Calculations on K2AgAuO4 (Immm) with r²SCAN yield a high-frequency dielectric constant of 3.69, a minimum optical phonon frequency at q = 0 of 77 cm-1 and a maximum zone-center phonon frequency with LO-TO splitting of 676 cm-1.
With PBE+U, we obtain for LiNiF3 (#161) a high-frequency dielectric constant of 2.38, a minimum optical phonon frequency at q = 0 of 142 cm-1 and a maximum zone-center phonon frequency with LO-TO splitting of 554 cm-1.
Calculations on SrHfO3 (Pnma) with r²SCAN yield a high-frequency dielectric constant of 4.08, a minimum optical phonon frequency at q = 0 of 88 cm-1 and a maximum zone-center phonon frequency with LO-TO splitting of 813 cm-1.
Calculations on Pb(OH)2 (Fdd2) with r²SCAN yield a high-frequency dielectric constant of 3.77.
With PBE+U, we obtain for MnTiO3 (#161) a high-frequency dielectric constant of 5.88, a minimum optical phonon frequency at q = 0 of 150 cm-1 and a maximum zone-center phonon frequency with LO-TO splitting of 749 cm-1.
With HSE06+D3, we obtain for rhombohedral YOF a high-frequency dielectric constant of 3.11, a minimum optical phonon frequency at q = 0 of 141 cm-1 and a maximum zone-center phonon frequency with LO-TO splitting of 620 cm-1.
Calculations on Li3BN2 (#12) with r²SCAN yield a high-frequency dielectric constant of 3.62, a minimum optical phonon frequency at q = 0 of 81 cm-1 and a maximum zone-center phonon frequency with LO-TO splitting of 1836 cm-1.
With HSE06, we obtain for LiAl(CO3)2 (#148) a high-frequency dielectric constant of 2.67, a minimum optical phonon frequency at q = 0 of 211 cm-1 and a maximum zone-center phonon frequency with LO-TO splitting of 1671 cm-1.